When the recoil ejection of HfS from the surface of S-substituted reconstructed clean monoclinic HfO2(001), with 2.8 S per nm² on O sites (kick along the outward normal to the group HfS as a whole with ligands that it shared with its neighbours, which has 4 Hf-O, 1 Hf-S and 1 S-Hf bonds to the surface and whose Hf lies 1.16 Å below the highest atom, 1.06 nm² cell at 0 K) is calculated with RPBE on r2SCAN geometries (remark: not checked against measurements), the frozen-atom removal energy (to take neutral HfS far away with every atom frozen) is 16.83 eV.